HSE06 (relaxed in HSE06) run on substitutional fluorine impurity (F_O) in amorphous InGaZnO4 prepared by melt quenching at 3 K/ps, O site originally coordinated by Zn (1.99 Å) and two In (2.03 and 2.05 Å) (remark: a learned potential made the glass; not checked against measurements; one site in one model) finished: reaction energy of filling the O vacancy (negative if favourable) (from ½F2, charge 0 when empty and +1 when filled, Fermi level at the conduction band minimum) = -3.74 eV, reaction energy of filling the O vacancy (negative if favourable) (from ½F2, charge +2 when empty and +1 when filled, Fermi level at the conduction band minimum) = -4.67 eV